First-principles data

An O atom (bonded to 1 In, 1 Ga and 1 Zn at 1.85 to 2.08 Å) in reduced-density amorphous InGaZnO4 (ρ = 5.24 g cm⁻³) (defect-free, quenched sample 8) was studied in HSE06 on r2SCAN geometries (remark: such values missed their lab check; a learned potential made the glass), where its ¹⁷O QCC (C_Q) equals 4.87 MHz.